Simulation summary

Calculations on α-LiAlH4 in P21/c with evGW0 from r2SCAN yield an E_g^dir (evGW₀) of 8.17 eV.

Calculations on trigonal IrTeI in P3m1, No. 156 with evGW0 from PBE yield an E_g^dir (evGW₀) of 1.58 eV.

With evGW0 from r2SCAN, we obtain for rhombohedral Li2SiTeO6 in R3, No. 146 an E_g^dir (evGW₀) of 7.39 eV.

With evGW0 from r2SCAN, we obtain for rhombohedral BaSrPI in R3m, No. 160 an E_g^dir (evGW₀) of 2.82 eV.